Computed values

rev-vdW-DF2 predicts that Ir(100) with adsorbed cyclo-C(CH$_{2}$CH$_{3}$)(O)CHCCHCH has a closest O(ads)–Ir(surf) contact of 2.11 angstrom, a closest C(ads)–Ir(surf) contact of 2.07 angstrom, a longest C–C bond in the adsorbed species of 1.56 angstrom and an adsorbate C–O bond length of 1.50 angstrom.